Within r²SCAN + spin-orbit coupling, holes in Na2UO4 (Pbam) is found to have a highest power factor over relaxation time (300 K) of 6.6 ×10¹⁰ W/(m K² s), a highest power factor over relaxation time (600 K) of 14 ×10¹⁰ W/(m K² s) and a highest power factor over relaxation time (900 K) of 18 ×10¹⁰ W/(m K² s).